Calculated properties

nickel (Ni) (Fm-3m), kink in the A-type step on the (111) surface, stepped and kinked (659) surface, not reconstructed, inter-kink distance = 8.6 Å, terrace width = 8.1 Å, at the Ni site coordinated by 6 atoms within 2.94 Å; DFT-PBEsol; displacement u⊥ from the bulk lattice site (normal to the vicinal plane, positive outwards) -0.14 Å; mean signed deviation of bond lengths from their bulk values -2.8 %; εd − EF (occupied states only) -1.62 eV; on-site magnetic moment m 0.77 μ_B
cobalt (Co) (P6_3/mmc), (01-12) surface plane, Co atom 1.31 Å beneath the top atom of a relaxed 1×1 slab, 16.0 Å thick, cleaved across a 0.97 Å interlayer gap; DFT-PBEsol; outward relaxation relative to the bulk-terminated position 0.04 Å; displacement parallel to the surface from the ideal bulk site 0.00 Å; Bader effective charge Q -0.06 e; nearest-neighbour Co-Co distance 2.406 Å; on-site magnetic moment m 1.59 μ_B